LiNbO3-type zinc metagermanate by LAK → median energy of optical excitations 10.57 eV
LaYAl2O6 (P4/mmm), 1 + 1 superlattice by DFT (r2SCAN) → median energy of optical excitations 9.389 eV
CdZnCa₂P₂ (P2/m), 2/2 SL by DFT (r2SCAN) → median energy of optical excitations 3.649 eV
Al₂SeSBrCl (Pm), 2/2 SL by r2SCAN+D3(BJ) → median energy of optical excitations 7.886 eV